Computed values

tetragonal MgPtAuZn [#119] by r2SCAN meta-GGA → resistivity times mean free path along worst axis 10.6 ×10⁻¹⁶ Ω m²